According to r2SCAN+U, trigonal Al<sub>4</sub>V<sub>2</sub>O<sub>9</sub> (P-3c1) has an O vacancy formation energy E<sub>vac</sub> at the surface of 4.74 eV.
According to r2SCAN, rhombohedral Li<sub>2</sub>ZrTeO<sub>6</sub> (R3) (element: O, face: (1 1 0)) has an O vacancy formation energy E<sub>vac</sub> at the surface of 0.19 eV.
At the r2SCAN+U level, orthorhombic V<sub>2</sub>O<sub>3</sub> (Ibca) shows an O vacancy formation energy E<sub>vac</sub> at the surface of 4.88 eV.
According to r2SCAN+U, triclinic TiV<sub>2</sub>O<sub>4</sub> (P-1) (element: O) has an O vacancy formation energy E<sub>vac</sub> at the surface of 5.73 eV.
At the r2SCAN+U level, orthorhombic Ti<sub>2</sub>VO<sub>4</sub> (Fdd2) shows an O vacancy formation energy E<sub>vac</sub> at the surface of 6.08 eV.
According to r2SCAN+U with 5 eV on Ni, rhombohedral SrNi<sub>2</sub>(AsO<sub>4</sub>)<sub>2</sub> (R-3) (element: O, u: Ni 5) has an O vacancy formation energy E<sub>vac</sub> at the surface of 2.64 eV.
According to r2SCAN+U, Sr2CoGe2O7 (P-421m) has an O vacancy formation energy E<sub>vac</sub> at the surface of 3.07 eV.
At the r2SCAN+U level, Li3MnCr2O6 (P-1) (element: O, face: (1 -2 0)) shows an O vacancy formation energy E<sub>vac</sub> at the surface of 4.58 eV.